First-principles data

A neutral Ca monovacancy in Ca2IrCuN (P4/mmm) (30-atom simulation cell, with respect to the elemental phases) was studied in PET-OMat-S (machine-learned potential), where its defect formation energy equals 2.60 eV. A neutral C monovacancy in discandium carbide (R-3m) (36-atom supercell, Sc-rich conditions) was studied in PBEsol, where its defect formation energy equals 0.02 eV. A neutral Ga monovacancy (site 1 of 2) in Ga4Al3As7 (C2) (56-atom simulation cell, with respect to the elemental phases) was studied in PBEsol (remark: doubtful), where its defect formation energy equals 3.46 eV. A neutral Sc vacancy (site 7 of 7) in Sc14HfTi (Amm2) (32-atom cell, from the pure elements) was studied in r2SCAN+SOC (remark: doubtful: it includes the strain energy of another functional's geometry), where its defect formation energy equals 2.35 eV.